We ran r2SCAN meta-GGA on orthorhombic intermetallic FeCo4Zn [Cmmm] and found that its volume per atom is 11.4 Å3/atom.
When Ta2Ni3Zn [P63/mmc] is calculated with r2SCAN meta-GGA, the formation energy per atom is -0.21 eV atom⁻¹.
When chalcopyrite silver thioaluminate is calculated with GW (G0W0@r²SCAN), the theoretical minimum direct band gap is 3.44 eV, the spectral weight of the quasiparticle peak at the VBM is 0.78, the spectral weight of the quasiparticle peak at the CBM is 0.81, the theoretical band gap in the presence of spin-orbit coupling is 3.43 eV and the theoretical minimum direct band gap with spin-orbit coupling is 3.43 eV. When AgAlS2 (I-42d) is measured, the band gap is 3.13 eV (chalcopyrite).
When Nb3Ni2 [I4/mmm] is calculated with r2SCAN meta-GGA, the theoretical band gap is 0.00 eV.
We ran r²SCAN+rVV10 on triclinic intermetallic RhBi2 [P-1] and found that its Rh 4d partial density of states at the Fermi level per eV per Rh atom is 0.17, its Bi 6s partial density of states at the Fermi level per eV per Bi atom is 0.013 and its Bi 6p partial density of states at the Fermi level per eV per Bi atom is 0.16.
We ran r²SCAN + spin-orbit coupling on rhombohedral P4O9 (tetraphosphorus nonaoxide) [R-3c] and found that its energy separation of the spin-split valence bands is 0.00 meV, its k-linear spin-splitting coefficient of the valence band is 0.00 eV Å, its conduction-electron spin splitting is 0.00 meV and its spin-splitting coefficient α for conduction electrons is 0.00 eV Å.
When BaPb2As2 [R-3m] is calculated with r²SCAN+rVV10, the ε_2 at 3 eV excluding the intraband (Drude) term is 26 and the ε_2 at 5 eV excluding the intraband (Drude) term is 4.6.
When rhombohedral Cs2LiMoCl6 (cesium lithium molybdenum chloride) [R-3m] is calculated with r²SCAN+U+rVV10, the mean Bader charge on cesium atoms is 0.88 e, the mean Bader charge on lithium atoms is 0.92 e, the mean Bader charge on molybdenum atoms is 1.74 e and the mean Bader charge on chlorine atoms is -0.74 e.
We ran r2SCAN meta-GGA on tetragonal intermetallic SrMgAgSn2 [I-4m2] and found that its d_NN(Sn–Sn) is 2.83 angstrom, its nearest-neighbour Ag–Sn distance is 2.85 angstrom, its nearest-neighbour Mg–Sn distance is 2.85 angstrom and its nearest-neighbour Sr–Sn distance is 3.58 angstrom.
When tetragonal intermetallic Cs2CaCdBi2 [P-4m2] is calculated with r²SCAN+rVV10, the average Bader volume per Cs atom is 43.0 Å³, the average Bader volume per Ca atom is 16.1 Å³, the average Bader volume per Cd atom is 29.3 Å³ and the average Bader volume per Bi atom is 54.7 Å³.
We ran r2SCAN meta-GGA on tetragonal intermetallic ScMg4Rh5 [P4/mmm] and found that its density of states at the Fermi level is 0.43 per eV per atom.
We ran r2SCAN meta-GGA on orthorhombic La3Ag4Sn2Ge2 (lanthanum silver tin germanide) [Immm] and found that its DOS at the Fermi level (SOC included) is 0.25 per eV per atom.